Simulation summary

1. B₃N₂As in P3m1, no. 156: WC computed band gap 0.00 eV